DFT results

[rev-vdW-DF2//r²SCAN+rVV10] GaN (10-10) slab with every top Ga bonded to one F and every top N to one H, after 3.0 N/nm² were exchanged, each N for 3 F, surface unit cell of 0.99 nm² (remark: a rebuilt layer, which a real surface needn't reach): shift of the vacuum level from the unmodified surface (against the potential deep in the slab) = 0.41 eV